formula & space group & system & functional & remark & result \\
\hline
clean GaN(10-10) surface & - & C atom (bonded to H and 2 C; C-C 1.38 to 1.43 Å) of intact adsorbed Pt(MeCp)Me3, adsorbate coverage of 1.01 per nm² & r²SCAN ΔSCF on r²SCAN+rVV10 geometries & not checked against measurements; partly dissociated, with a bond stretched by over 18%; at best metastable, as a reacted form is lower & core-level C 1s binding-energy shift (relative to C bonded to H, 2 C and Pt in gaseous Pt(MeCp)Me3, 1.41, 1.43 and 2.33 Å from its heavy neighbours) -1.05 eV; initial-state part of the C 1s shift (relative to C bonded to H, 2 C and Pt in gaseous Pt(MeCp)Me3, 1.41, 1.43 and 2.33 Å from its heavy neighbours) 0.40 eV; final-state (screening) part of the C 1s shift (relative to C bonded to H, 2 C and Pt in gaseous Pt(MeCp)Me3, 1.41, 1.43 and 2.33 Å from its heavy neighbours) -1.45 eV \\
transition structure for gas-phase silyl-group transfer between Pt(CH3)2(CO)2 and Si2H6 to form Pt(SiH3)(CH3)(CO)2 and SiH3CH3 & - & elementary reaction 1 of 2 in the spin-singlet route & ωB97X-D3(BJ) & - & interatomic distance R(Pt-C) for the bond cleaved during the reaction 2.13 Å; Mayer bond order of the Pt–C bond broken in the reaction 0.82; scissile Si–Si bond distance 2.44 Å; Mayer bond order of the silicon–silicon bond that breaks during the reaction 0.88; Pt-Si bond distance (bond that forms during the reaction) 2.73 Å; MBO of the Pt–Si bond that forms in the reaction 0.21 \\
initially bare Al(111), then modified (added F: 10.9 per nm²) & - & recoil ejection of AlF from the surface, kick along the outward normal to the group AlF as a whole with ligands that it shared with its neighbours, which has 6 Al-Al and 1 F-Al bonds to the surface and whose Al lies 4.28 Å below the highest atom, 0.83 nm² cell at 0 K, one trajectory after a recoil of 4.375 eV & r²SCAN molecular dynamics & - & highest force resisting detachment of AlF from the surface 2.35 eV/Å; AlF displacement along the outward normal at peak force 0.57 Å; emission angle θ with respect to the surface normal as the AlF comes clear 47 °; in-plane translational energy of AlF on leaving the surface 0.10 eV; rotation-vibration kinetic energy of the AlF fragment as it breaks free of the surface 0.05 eV; kinetic energy Ek of the slab as the AlF comes free of the surface 0.79 eV \\
TiO2(101) (anatase), bare & - & reaction Si2Cl6 → SiCl3* + SiCl3* (dissociative adsorption; SiCl3 = trichlorosilyl), periodic cell with a 1.16 nm² cross section & r²SCAN+rVV10 & charges from the smooth valence density & atoms-in-molecules (Bader) charge on the reacting titanium in the activated complex 2.26 e; atoms-in-molecules (Bader) charge on the reacting oxygen in the activated complex -1.48 e \\
hexagonal La2O3 & P-3m1 & Si on La's site next to interstitial H, charge -2, C1 symmetry, local vibrational mode: the 2nd highest of 5 & r2SCAN & the structure may be metastable in r2SCAN & Δω_harm (¹⁶O → ¹⁸O at an O site 1.71 Å from the defect Si) -1.1 cm-1 \\
chlorine substituting for oxygen in amorphous indium gallium zinc oxide (In:Ga:Zn = 3:1:1) & - & n-type limit (EF at the CBM), references ½Cl2 and ½O2 & HSE06 & a learned potential made the glass; not checked against measurements; some sites trap no further electrons & standard deviation of the formation energy over sites, charge state +1 0.71 eV \\
amorphous multicomponent oxide with In, Ga and Zn cations in a mole ratio of 1:3:6 & - & O atom (bonded to 4 Zn; to 3 Zn without the defect; 2.59 Å from the defect) at interstitial H (charge -1; as H on metal; nearest metals Zn at 1.7 Å, Zn at 1.9 Å, Zn at 2.0 Å, Zn at 3.1 Å and Zn at 3.4 Å) & r2SCAN & such values missed their lab check; a learned potential made the glass; usually not the lowest form at this charge; includes a lasting rearrangement of the glass; the sign means little, as η is near 1 & C_Q (e²qQ/h) of ¹⁷O -2.99 MHz; quadrupolar asymmetry 0.93 \\
reaction MoCp2Cl2* → Mo(cyclo[CCHCHCHCH])CpCl2* + H* on Mo(110) precovered with 9.1 CO per nm² & - & simulation cell of 1.75 nm² in the surface plane & rev-vdW-DF2 & - & length of the breaking C-H bond in the transition state 1.50 Å; magnitude of the imaginary frequency at the transition state in the rigid-slab approximation 1006 cm-1; Bader charge on the adsorbate in the transition state (net) -0.23 e; E_ZPE(TS) − E_ZPE(IS) -0.17 eV \\
amine-functionalized monoclinic HfO2(001) bearing 3.8 bridging NH2 and 3.8 bridging OH groups per square nanometer & - & Cl atom (bonded to Cl, and to N and Hf of the surface) of intact adsorbed Cl2, adsorbate coverage of 0.95 per nm² & r²SCAN+rVV10 & the surface is metastable, as it has a lower form; at best metastable, as a reacted form is lower; a bond of the surface opens & d(Cl–Cl) 2.32 Å; bond length between adsorbate Cl and surface N 2.09 Å; bond length between adsorbate Cl and surface Hf 2.70 Å; z coordinate relative to the highest non-hydrogen atom of the slab without adsorbate 1.4 Å \\
unpassivated silicon (100) in the p(2×2) tilted-dimer structure & - & C atom (bonded to H and 2 C) of intact adsorbed Pt(MeCp)Me3, adsorbate coverage of 0.85 per nm² & HSE06 ΔSCF on r²SCAN+rVV10 geometries & its lab check passed, but had no case like this; partly dissociated, with a bond stretched by over 18%; at best metastable, as a reacted form is lower & C 1s BE (vs. E_vac of the adsorbate-free surface, one-point calibration to experiment) 289.02 eV \\
cubic cobalt & Fm-3m & kink in the A-type step on the (111) surface, Co atom with coordination number 6 (cutoff 2.94 Å) on the unreconstructed (659) vicinal surface, kink spacing 8.6 Å, terrace width 8.1 Å & PBEsol & - & outward displacement from the bulk position normal to the vicinal surface -0.13 Å; average bond length change relative to bulk -2.9 %; centre of the occupied d band (εd − EF) -2.04 eV; on-site magnetic moment m 1.88 μ_B \\
CO2* dissociation to CO* + O* at the (100) surface of rhodium & - & - & harmonic transition-state theory on RPBE//rev-vdW-DF2 & - & log10 of the reverse rate coefficient in s⁻¹ per surface site at 300 °C, for unit coverages of the reacting species 3.7; log10 of the reactive uptake coefficient per gas-surface collision at T = 300 °C -8.7 \\